Simulation summary

a-InGaZnO₄ (cooling rate 3 K/ps), O atom (bonded to 1 In, 1 Ga and 2 Zn; 3.85 Å from the defect) at interstitial H (charge -1; as H on metal; nearest metals Zn at 1.6 Å, Ga at 2.0 Å, Zn at 2.2 Å, Zn at 2.8 Å and Ga at 2.9 Å) by HSE06 on r2SCAN geometries (remark: such values missed their lab check; a learned potential made the glass; usually not the lowest form at this charge) => quadrupole coupling C_Q of ¹⁷O -2.55 MHz
reaction Al(C₂H₅)₃* + CoCl₂* → Al(C₂H₅)₃Cl* + CoCl* on the Al/Co-terminated CoAl(110) surface by harmonic transition-state theory on rev-vdW-DF2 (remark: this method missed its lab check on barriers; only an estimate, as no saddle converged) => log10 of the forward rate constant in s⁻¹ (200 °C, per site at unit coverages) 12.2, log10 of the forward rate constant in s⁻¹ (300 °C, per site at unit coverages) 12.1, log10 of the forward rate constant in s⁻¹ (400 °C, per site at unit coverages) 12.1
MFM capacitor at V = 0 (film: Pca21 Hf₀.₅Zr₀.₅O₂ (111), both electrodes: Ru (0001)), 6 cation planes thick, ordered alloy, hcp Ru strained to fit the film, abrupt single-domain model, polarization counted from cubic fluorite, with 1 O added for each outermost cation at its top interface, at the top electrode by TASK on r2SCAN+rVV10 geometries (remark: the same calculation in r2SCAN+rVV10 missed its lab check; includes any change in the interface's bonding) => change in the electron barrier on polarization switching (pointing away from the electrode minus toward it) 0.03 eV
SrAl₂H₂ (P3̄m1, trigonal), r2SCAN lattice parameters and atomic positions by PBEsol + Boltzmann transport with a constant mean free path (remark: the same calculation in r2SCAN missed its lab check; the mean Hall coefficient's sign depends on the scattering that is assumed) => apparent carrier density from the size of the mean Hall coefficient at 295 K 0.211 ×10²² cm⁻³, Hall mobility at 295 K per nm of mean free path 3.17 cm²/(V s)
alpha-Al2O3 (R-3c), C on Al's site next to interstitial O, charge 0, spin 1/2, about C1 symmetry, nucleus: O with 1 C at 1.32 Å and 2 Al at 1.93 to 1.98 Å, 3.45 Å from the atom with the most spin by PBEsol on HSE06 geometries (remark: this charge is never the stable one) => isotropic ¹⁷O hyperfine coupling a -6.34 MHz, axial ¹⁷O hyperfine coupling b (A∥ = a + 2b) -7.73 MHz, net spin on the atom (in its Voronoi cell) 0.041 electrons
(0001)-oriented wurtzite AlN between shorted (110)-oriented vanadium electrodes, 8 cation planes thick, bcc V strained to fit the film, abrupt single-domain model, planes counted from the interface that the polarization points away from by r2SCAN+rVV10 (remark: not checked against measurements) => mean cation Bader charge in cation plane 7 2.40 e, mean cation Bader charge in cation plane 8 1.89 e
gaseous PtOCl⁻, triplet, anion of: chlorooxoplatinum by r2SCAN-D4//ωB97X-D3(BJ) (remark: the singlet is spin-contaminated, so the true gap is probably about twice this) => electronic energy of the singlet relative to the triplet 0.30 eV
stack of SiO2 on relaxed Si0.75Ge0.25(001), heterointerface 2 by HISS (remark: one small model of the interface; the alloy is an ordered stand-in; the same calculation in HSE06 missed its lab check) => valence band offset (VBM of Si0.75Ge0.25 less that of amorphous SiO2) 4.54 eV, conduction band offset (CBM of amorphous SiO2 less that of Si0.75Ge0.25) 2.73 eV